Ag4Cd8In4TeSe15 in Pm, (11-2) surface by r2SCAN meta-GGA => E_surf 0.4 J m-2
B20 iron germanide, (110) surface plane by r2SCAN meta-GGA => E_surf 1.1 J m-2
FePd3 in No. 123, (100) surface plane by r2SCAN meta-GGA => E_surf 1.9 J m-2
alumina (Al2O3) in No. 15, (111) surface plane by r2SCAN meta-GGA => E_surf 1.3 J m-2 [observed: Al2O3 (phase not stated): mean surface energy 0.905 J/m² (polycrystal)]
Zr2PbN in No. 194, (10-12) surface plane by r2SCAN meta-GGA => E_surf 1.3 J m-2
Sc4Ti2Cu8Be12Zn3 in No. 139, (001) surface plane by r2SCAN meta-GGA => E_surf 1.8 J m-2
Ba7Bi2Te4 in No. 1, (011) surface plane by r2SCAN+rVV10 (remark: perhaps lowered by a distortion) => E_surf 0.6 J m-2
Ni6GeSi2 in No. 189, (10-11) surface plane, spin polarization neglected by r2SCAN meta-GGA => E_surf 1.8 J m-2
Cs4Na2La2H3F9 in No. 221, (210) surface plane by r2SCAN meta-GGA (remark: perhaps lowered by a distortion) => E_surf 0.3 J m-2
AgSe in P63mc, (21-30) surface by r2SCAN meta-GGA => E_surf 0.1 J m-2
CaCdHf2O6 in No. 26, (010) surface plane by r2SCAN meta-GGA => E_surf 1.4 J m-2
trinickel boride (Ni3B) in No. 62, (021) surface plane, spin polarization neglected by r2SCAN meta-GGA => E_surf 2.6 J m-2
Sr10V6O25 in No. 174, (11-21) surface plane by r2SCAN+rVV10 => E_surf 0.9 J m-2
Fe6CoGe in P4/mmm, (001) surface by r2SCAN meta-GGA => E_surf 2.0 J m-2
CdBe3Se4 in P21, (10-1) surface by r2SCAN+rVV10 => E_surf 0.6 J m-2
LiTa2S6 in P-31m, (0001) surface by r2SCAN+D4 => E_surf 0.2 J m-2